a-SiO2 with 1.4 free OH/nm², ligand transfer O* + BBr3 → O-BBr2* + Br*, which hands Br to a top Si atom (originally bonded to 4 O), surface unit cell of 1.45 nm²; transition-state theory on RPBE//r2SCAN+rVV10 (remark: not checked against measurements; one patch of a glass that a learned potential made; the site is in a strained three-membered ring; the surface is metastable, as it has a lower form; this method's largest rise lies between other states); log10 of the rate of passing over the activation barrier in s⁻¹ per available site, gas reactant at 1 Torr, 150 °C -6.3; log10 of the rate of passing over the activation barrier in s⁻¹ per available site, gas reactant at 1 Torr, 250 °C -4.9; log10 of the rate of passing over the activation barrier in s⁻¹ per available site, gas reactant at 1 Torr, 350 °C -3.9
Si(100)-2×1 with the dangling bond of every dimer atom saturated by one H, etch step (*Si)2(*SiH)SiI + HI(g) → (*Si)(*SiH)SiI2 + *SiH (HI breaking the Si-Si back bond), 1.18 nm² supercell; transition-state theory on r2SCAN+rVV10 (remark: this method missed its lab check on barriers; a lower path may exist); log₁₀[r(1 Torr, 25 °C)/s⁻¹] for reaction from the gas phase (r per free site) -20.7; log₁₀[r(1 Torr, 250 °C)/s⁻¹] for reaction from the gas phase (r per free site) -10.6; log₁₀[r(1 Torr, 600 °C)/s⁻¹] for reaction from the gas phase (r per free site) -5.1; log10 of the rate constant in s⁻¹ for reaction from the adsorbed state at 25 °C -13.8; log10 of the rate constant in s⁻¹ for reaction from the adsorbed state at 250 °C -2.6
(10-10) LaCl3 surface, ligand transfer Cl* + HCOOH → HCOO* + HCl, which hands HCOO to a top La atom (originally bonded to 8 Cl), surface unit cell of 1.96 nm²; transition-state theory on RPBE//r2SCAN+rVV10 (remark: r2SCAN+rVV10 missed its lab check on barriers); log10 of the rate of passing over the activation barrier in s⁻¹ per available site, gas reactant at 1 Torr, 150 °C -7.2; log10 of the rate of passing over the activation barrier in s⁻¹ per available site, gas reactant at 1 Torr, 250 °C -5.6; log10 of the rate of passing over the activation barrier in s⁻¹ per available site, gas reactant at 1 Torr, 350 °C -4.5; log10 of the rate constant (s⁻¹) from the adsorbed state at 150 °C -0.7; log10 of the rate constant (s⁻¹) from the adsorbed state at 250 °C 1.9; log10 of the rate constant (s⁻¹) from the adsorbed state at 350 °C 3.6
Ge(110), with one F on each top Ge atom, etch step (*Ge)GeF3 + Br(g) → *Ge• + GeBrF3(g) (Br• breaking the last Ge-Ge back bond; once the site has reacted with 2 F2), 1.36 nm² cell; transition-state theory on HSE06-D3(BJ)//r2SCAN+rVV10 (remark: this method missed its lab check on barriers; semilocal DFT tends to lower or remove radicals' barriers; without the halogen atom's spin-orbit coupling); log10 of the rate of passing over the activation barrier in s⁻¹ per available site, gas reactant at 1 Torr, 25 °C 0.1; log10 of the rate of passing over the activation barrier in s⁻¹ per available site, gas reactant at 1 Torr, 250 °C 1.8; log10 of the rate of passing over the activation barrier in s⁻¹ per available site, gas reactant at 1 Torr, 600 °C 2.7
bare (110) surface of GaAs, etch step CH3F(g) → CH3 (on 1 As) + F (on 1 Ga) (CH3F breaking its C-F bond), 1.35 nm² supercell; transition-state theory on rev-vdW-DF2//r2SCAN+rVV10 (remark: not checked against measurements); log₁₀[r(1 Torr, 25 °C)/s⁻¹] for reaction from the gas phase (r per free site) -3.8; log₁₀[r(1 Torr, 250 °C)/s⁻¹] for reaction from the gas phase (r per free site) -1.4; log₁₀[r(1 Torr, 600 °C)/s⁻¹] for reaction from the gas phase (r per free site) 0.2; log10 of the rate constant in s⁻¹ for reaction from the adsorbed state at 25 °C 0.7; log10 of the rate constant in s⁻¹ for reaction from the adsorbed state at 250 °C 5.1; log10 of the rate constant in s⁻¹ for reaction from the adsorbed state at 600 °C 7.4
α-Al2O3(0001), hydroxylated, 15.3 bridging OH groups/nm², reaction (O)2AlMe* + H2O → (O)2Al(OH)* + CH4 (co-reactant's ligand exchange; following O-H* + AlMe3 → O-AlMe2* + CH4 and then O-H* + O-AlMe2* → (O)2AlMe* + CH4; the grafted Al is bonded to two O and one OH of the surface), surface cell area 1.37 nm²; transition-state theory on ωB97M-V//r2SCAN+rVV10 (remark: r2SCAN+rVV10 missed its lab check on barriers); log10 of the gas-surface reaction rate in s⁻¹ per free site at a reactant gas pressure of 1 Torr and 100 °C -6.5; log10 of the gas-surface reaction rate in s⁻¹ per free site at a reactant gas pressure of 1 Torr and 200 °C -4.8; log10 of the gas-surface reaction rate in s⁻¹ per free site at a reactant gas pressure of 1 Torr and 300 °C -3.7; log10 of the gas-surface reaction rate in s⁻¹ per free site at a reactant gas pressure of 1 Torr and 400 °C -2.8; log10 of the rate constant in s⁻¹ from the adsorbed state at 100 °C -3.7; log10 of the rate constant in s⁻¹ from the adsorbed state at 200 °C -0.4
β-Si3N4(0001) slab with 6.0 NH2 and 6.0 NH surface sites per nm², reaction Al-N-H* + AlMe3 → Al-N-AlMe2* + CH4 (next cycle's ligand exchange; following N-H* + AlMe3 → N-AlMe2* + CH4 and then N-AlMe2* + NH3 → N-AlMe(NH2)* + CH4 and then N-AlMe(NH2)* + NH3 → N-Al(NH2)2* + CH4; the grafted Al is bonded to one N and two NH2 of the surface), 1.50 nm² surface cell; transition-state theory on rev-vdW-DF2//r2SCAN+rVV10 (remark: r2SCAN+rVV10 missed its lab check on barriers; other bonds change too); log10 of the pseudo-first-order rate constant (s⁻¹) for reaction of a free site with the gas at 1 Torr and 400 °C 3.2; log10 of the rate constant (s⁻¹) for reaction from the adsorbed state at 100 °C -1.1; log10 of the rate constant (s⁻¹) for reaction from the adsorbed state at 200 °C 1.8; log10 of the rate constant (s⁻¹) for reaction from the adsorbed state at 300 °C 3.7; log10 of the rate constant (s⁻¹) for reaction from the adsorbed state at 400 °C 5.0
OH-covered a-InGaZnO4 with 6.9 OH sites per nm², reaction O-H* + ZnMe2 → O-ZnMe* + CH4 (first ligand exchange), 1.16 nm² surface cell; transition-state theory on HSE06-D3(BJ)//r2SCAN+rVV10 (remark: r2SCAN+rVV10 missed its lab check on barriers; one patch of a glass that a learned potential made); log10 of the pseudo-first-order rate constant (s⁻¹) for reaction of a free site with the gas at 1 Torr and 300 °C 4.4; log10 of the pseudo-first-order rate constant (s⁻¹) for reaction of a free site with the gas at 1 Torr and 400 °C 3.9; log10 of the rate constant (s⁻¹) for reaction from the adsorbed state at 100 °C 5.5; log10 of the rate constant (s⁻¹) for reaction from the adsorbed state at 200 °C 7.0; log10 of the rate constant (s⁻¹) for reaction from the adsorbed state at 300 °C 8.0; log10 of the rate constant (s⁻¹) for reaction from the adsorbed state at 400 °C 8.7